According to r²SCAN+rVV10, Tl2Ca(CO3)2 in R-3m, #166 has an average net Bader charge per Tl atom of 0.79 e, an average net Bader charge per Ca atom of 1.66 e, an average net Bader charge per C atom of 2.36 e and an average net Bader charge per O atom of -1.33 e.

According to r²SCAN+rVV10, C14H13N3OS in P-1, #2 has an average net Bader charge per C atom of 0.24 e, an average net Bader charge per H atom of 0.14 e, an average net Bader charge per O atom of -1.22 e, an average net Bader charge per N atom of -1.32 e and an average net Bader charge per S atom of -0.05 e.

According to r²SCAN, Sr4Ir3C5 in C2/m, #12 has an average net Bader charge per Sr atom of 1.45 e, an average net Bader charge per Ir atom of -0.45 e and an average net Bader charge per C atom of -0.89 e.

At the r²SCAN+rVV10 level, La6CoPt2Br3 in C2/m, #12 shows an average net Bader charge per La atom of 1.39 e, an average net Bader charge per Co atom of -1.79 e, an average net Bader charge per Pt atom of -1.99 e and an average net Bader charge per Br atom of -0.86 e.

According to r²SCAN, MoIr2 in Cmcm, #63 has an average net Bader charge per Mo atom of 1.02 e and an average net Bader charge per Ir atom of -0.51 e.

At the r²SCAN level, Hf3RhIr2 in P4/mmm, #123 shows an average net Bader charge per Hf atom of 1.71 e, an average net Bader charge per Rh atom of -1.49 e and an average net Bader charge per Ir atom of -1.81 e.

At the r²SCAN level, PbMgCd2F8 in P2/m shows an average net Bader charge per Pb atom of 1.63 e, an average net Bader charge per Mg atom of 1.80 e, an average net Bader charge per Cd atom of 1.51 e and an average net Bader charge per F atom of -0.81 e.

At the r²SCAN level, Na2AgHgF8 in P-1, #2 shows an average net Bader charge per Na atom of 0.92 e, an average net Bader charge per Ag atom of 1.54 e, an average net Bader charge per Hg atom of 1.61 e and an average net Bader charge per F atom of -0.62 e.

At the r²SCAN level, double perovskite Ba2HoNbO6 shows an average net Bader charge per Ba atom of 1.59 e, an average net Bader charge per Ho atom of 2.16 e, an average net Bader charge per Nb atom of 2.87 e and an average net Bader charge per O atom of -1.37 e.

At the r²SCAN level, Sr2Ti2As2OF2 in I4/mmm, #139 shows an average net Bader charge per Sr atom of 1.61 e, an average net Bader charge per Ti atom of 1.55 e, an average net Bader charge per As atom of -1.60 e, an average net Bader charge per O atom of -1.40 e and an average net Bader charge per F atom of -0.87 e.

At the r²SCAN level, Na2Mn2OSe2 in I4/mmm, #139 shows an average net Bader charge per Na atom of 0.85 e, an average net Bader charge per Mn atom of 1.25 e, an average net Bader charge per O atom of -1.43 e and an average net Bader charge per Se atom of -1.39 e.

At the r²SCAN level, Pd6Au5Te in Immm, #71 shows an average net Bader charge per Pd atom of 0.03 e, an average net Bader charge per Au atom of -0.13 e and an average net Bader charge per Te atom of 0.50 e.

According to r²SCAN+rVV10, TlMoO2F3 in Imma has an average net Bader charge per Tl atom of 0.92 e, an average net Bader charge per Mo atom of 2.92 e, an average net Bader charge per O atom of -0.86 e and an average net Bader charge per F atom of -0.71 e.

According to r²SCAN, Cr2Ru3Rh4 in P-1 has an average net Bader charge per Cr atom of 0.85 e, an average net Bader charge per Ru atom of -0.13 e and an average net Bader charge per Rh atom of -0.33 e.

At the r²SCAN level, Ca6As2NS in P21/c, #14 shows an average net Bader charge per Ca atom of 1.38 e, an average net Bader charge per As atom of -2.24 e, an average net Bader charge per N atom of -2.11 e and an average net Bader charge per S atom of -1.68 e.

At the r²SCAN level, Zr3Cu2Zn4 in Cccm, #66 shows an average net Bader charge per Zr atom of 1.41 e, an average net Bader charge per Cu atom of -0.82 e and an average net Bader charge per Zn atom of -0.65 e.

At the r²SCAN level, LaSnOS2 in P4/nmm, #129 shows an average net Bader charge per La atom of 2.07 e, an average net Bader charge per Sn atom of 1.31 e, an average net Bader charge per O atom of -1.33 e and an average net Bader charge per S atom of -1.03 e.

At the r²SCAN level, Na3Cd4F12 in Im-3 shows an average net Bader charge per Na atom of 0.91 e, an average net Bader charge per Cd atom of 1.56 e and an average net Bader charge per F atom of -0.75 e.

According to r²SCAN, RbFeTiS3 in Cmcm, #63 has an average net Bader charge per Rb atom of 0.83 e, an average net Bader charge per Fe atom of 0.93 e, an average net Bader charge per Ti atom of 1.69 e and an average net Bader charge per S atom of -1.15 e.

According to r²SCAN, Mg2PdSi in R3m, #160 has an average net Bader charge per Mg atom of 1.53 e, an average net Bader charge per Pd atom of -1.94 e and an average net Bader charge per Si atom of -1.13 e.

At the r²SCAN level, Ir2MnGa in P4/mmm, #123 shows an average net Bader charge per Ir atom of -0.91 e, an average net Bader charge per Mn atom of 0.98 e and an average net Bader charge per Ga atom of 0.83 e.

According to r²SCAN+U, BaYCuFeO5 in P4mm has an average net Bader charge per Ba atom of 1.57 e, an average net Bader charge per Y atom of 2.25 e, an average net Bader charge per Cu atom of 1.09 e, an average net Bader charge per Fe atom of 1.79 e and an average net Bader charge per O atom of -1.34 e.

According to r²SCAN, Mg3TiAu12 in P4/mmm, #123 has an average net Bader charge per Mg atom of 1.65 e, an average net Bader charge per Ti atom of 1.54 e and an average net Bader charge per Au atom of -0.54 e.

According to r²SCAN, Cu3Te2S2 in C2/m, #12 has an average net Bader charge per Cu atom of 0.50 e, an average net Bader charge per Te atom of 0.04 e and an average net Bader charge per S atom of -0.79 e.

According to r²SCAN, CaPtZnSi2 in I-4m2, #119 has an average net Bader charge per Ca atom of 1.39 e, an average net Bader charge per Pt atom of -1.45 e, an average net Bader charge per Zn atom of 0.23 e and an average net Bader charge per Si atom of -0.09 e.

According to r²SCAN+U, NiPtO2 in R-3m, #166 has an average net Bader charge per Ni atom of 1.39 e, an average net Bader charge per Pt atom of 0.62 e and an average net Bader charge per O atom of -1.01 e.

At the r²SCAN level, U3Ni4Si4 in Immm, #71 shows an average net Bader charge per U atom of 1.54 e, an average net Bader charge per Ni atom of -0.74 e and an average net Bader charge per Si atom of -0.41 e.

At the r²SCAN level, CuPuZrS4 in Imma, #74 shows an average net Bader charge per Cu atom of 0.63 e, an average net Bader charge per Pu atom of 1.80 e, an average net Bader charge per Zr atom of 2.13 e and an average net Bader charge per S atom of -1.14 e.

According to r²SCAN, Mg4In3Al in P4/mmm has an average net Bader charge per Mg atom of 1.47 e, an average net Bader charge per In atom of -1.46 e and an average net Bader charge per Al atom of -1.48 e.

At the r²SCAN level, La2NiPd4Ga3 in P-4m2, #115 shows an average net Bader charge per La atom of 1.60 e, an average net Bader charge per Ni atom of -0.18 e, an average net Bader charge per Pd atom of -0.87 e and an average net Bader charge per Ga atom of 0.16 e.

At the r²SCAN level, Na2CdHfO4 in P2/m shows an average net Bader charge per Na atom of 0.87 e, an average net Bader charge per Cd atom of 1.23 e, an average net Bader charge per Hf atom of 2.65 e and an average net Bader charge per O atom of -1.40 e.

At the r²SCAN level, Ni2AgIn2 in P4/mbm, #127 shows an average net Bader charge per Ni atom of -0.36 e, an average net Bader charge per Ag atom of -0.13 e and an average net Bader charge per In atom of 0.43 e.